HfN (space group P63/mmc), -1% biaxial strain in the (0001) plane / PBEsol / strain component in the direction normal to (0001): 0.515 %
As2Ga2In3N3 (space group Imm2) / PBEsol / mean atomic volume: 18 Å³ per atom
intermetallic MnFe2Ni9 (space group P-3m1), (0001)-plane biaxial strain: +1.5% / r2SCAN / magnetic moment per atom: 1.3 μB per atom
PtMoTe4 (platinum molybdenum telluride) (space group P-3m1) / PBEsol (remark: doubtful) / DOS near EF (about ±0.2 eV): 0.530 states/eV per atom
wurtzite tin monocarbide / GW (G0W0 from PBE) / calculated direct band gap: 1.536 eV
intermetallic CdZn (space group P-6m2) / PBEsol / DOS near EF (about ±0.2 eV): 0.271 states/eV per atom / average Fermi velocity: 12.70 10⁵ m/s
Zn6S2Se3Te (space group P3m1) / PET-MAD-S 1.6 (machine-learned potential) / C44: 25.07 GPa / Poisson's ratio (Hill): 0.295 / polycrystalline longitudinal sound velocity: 4.487 km s⁻¹ / shear sound speed (polycrystalline): 2.421 km s⁻¹ / elastic Debye temperature θD: 284.6 K
SnGe (tin germanide) (space group P3m1), at the lattice parameters of InSn / PBEsol (remark: doubtful) / DOS near EF (about ±0.2 eV): 0.598 states/eV per atom / average Fermi velocity: 7.942 10⁵ m/s
BaCaNb2O6 (barium calcium niobium oxide) (space group P4/mmm), under biaxial strain of -3% in the (001) plane, other dimensions fixed / WC / DOS near EF (about ±0.2 eV): 0.231 states/eV per atom
IPPt, sheet / PBE (remark: doubtful) / valence band maximum below the vacuum level: 4.5 eV
As2Bi2Se3Te3 (space group Cm), at the lattice parameters of Bi2Sb2Se3Te3 / HSE03 (remark: doubtful: the step to a band edge, which was taken from another method's bands, may not hold here) / calculated band gap: 0.0 eV
hcp elemental silver, (10-10)-plane biaxial strain: +1.2% / WC / calculated band gap: 0.0 eV; vs experiment: unstrained Ag (phase not stated): band gap = 0 eV (a metal, no gap)